DFT results

- tetragonal Mn6AgZnN2 in P4/mmm, +3% uniaxial strain along [110]: LDA density of states within about 0.2 eV of the Fermi level 1.012 states/eV per atom, spin polarisation near the Fermi level -14.49 %, largest spin moment on one atom 2.603 μB, energy relative to the unstrained cell 8.491 meV/atom, uniaxial stress, positive in tension 8.558 GPa
- rhombohedral InGa6As7 in R3m, at 4 GPa: PBEsol lattice constant a 3.974 Å, lattice constant c 68.31 Å, density 5.640 g/cm³, mean distance to the nearest neighbour 2.418 Å, shortest distance from In to its first shell of neighbours 2.520 Å, longest distance from In to its first shell of neighbours 2.577 Å
- tetragonal Zn4GeSiO8 in I-4, +1% uniaxial strain along [110]: HSE03 calculated band gap 3.79 eV
- trigonal Ga2S2Se in P-3m1, at 4 GPa: RPBE+D3 density of states within about 0.2 eV of the Fermi level 0.412 states/eV per atom
- orthorhombic Hf3TiC4 in Cmmm, +1.5% shear strain between [010] and [100]: PBE mean distance to the nearest neighbour 2.272 Å, shortest distance from Hf to its first shell of neighbours 2.288 Å, longest distance from Hf to its first shell of neighbours 2.323 Å
- orthorhombic SnGeSi2O8 in Amm2: PBE density 5.393 g/cm³, mean distance to the nearest neighbour 1.835 Å, lattice constant a 6.320 Å, lattice constant b 5.777 Å, lattice constant c 12.67 Å
- AlB2-type HoB2, +2% biaxial strain in the (0001) plane, other dimensions held: r2SCAN (remark: doubtful) density of states within about 0.2 eV of the Fermi level 0.307 states/eV per atom, spin polarisation near the Fermi level -7.53 %
- SrCaHf2O6 in I-42m, -1.2% biaxial strain in the (001) plane: r2SCAN mean electron effective mass 0.87 electron masses
- Mg3SnO4 in Pm-3m: PBE lowest optical phonon at the zone centre (negative if imaginary) -196.6 cm⁻¹
- cubic Ca6AuSiN2 in Fm-3m: MACE-MPA-0 (machine-learned potential) lowest optical phonon at the zone centre (negative if imaginary) 16.95 cm⁻¹
- Ag3NbS4 in P-43m: PBEsol density 4.337 g/cm³, mean distance to the nearest neighbour 2.396 Å, lattice constant a 5.930 Å, mean distance from the Ag site to its 4 nearest neighbours 2.500 Å
- tetragonal AgCuIn2Se2S2 in P-4, -1.6% biaxial strain in the (100) plane: PBE energy relative to the unstrained cell 2.333 meV/atom, mean in-plane stress, positive in tension -0.856 GPa
- trigonal W2SSe3 in P3m1, -0.75% biaxial strain in the (0001) plane: PBE+D3(BJ) strain normal to the (0001) plane 0.281 %
- HfNbO4 in R-3m, -2% biaxial strain in the (0001) plane: PET-OMat-S (machine-learned potential) volume 10.6 Å³ per atom
- monoclinic SiGe3O8 in C2, +1% uniaxial strain along [100]: r2SCAN calculated smallest direct gap 4.579 eV
- zinc-blende TaC: SCAN calculated band gap 0.00 eV
- trigonal MgGeN2 in P3m1, +0.5% biaxial strain in the (0001) plane: PET-MAD-S 1.6 (machine-learned potential) (remark: without LO-TO splitting) highest zone-center phonon frequency 845 cm⁻¹
- In2AlP2As in P3m1, +3% biaxial strain in the (0001) plane, other dimensions held: PBE energy relative to the unstrained cell 20.20 meV/atom, mean in-plane stress, positive in tension 3.974 GPa
- trigonal Ga4TeSe3 in P3m1: rev-vdW-DF2 volume 26.3 Å³ per atom
- PbB2SnO6 in R-3: PBEsol mean electron effective mass 0.51 electron masses
- orthorhombic Na4Cr4PAs3 in Pmm2, +2.4% uniaxial strain along [001]: PBE (remark: doubtful: it includes the strain energy of another functional's geometry) energy relative to the unstrained cell 1.485 meV/atom
- antifluorite Na2O, +2.4% biaxial strain in the (110) plane, other dimensions held: PBEsol static dielectric constant 8.1 [lab value: unstrained Na2O (Fm-3m): static permittivity = 15 (at 450 MHz)]
- orthorhombic AgBi2 in Cmcm: PBEsol (remark: doubtful) density of states at the Fermi level 0.432 states/eV per atom
- rock-salt AgCl in Fm-3m, +1.5% uniaxial strain along [110], other dimensions held: LDA calculated smallest direct gap 2.895 eV [lab value: unstrained AgCl (Fm-3m): smallest direct gap = 5.15 eV (single crystal, direct transition at zone centre)]